Calculated properties

Q: What does rev-vdW-DF2 give for a two-dimensional structure of monoclinic SnWMoS6 in Cm, no. 8 (1 layer)?
A: The calculated band gap is 0.33 eV.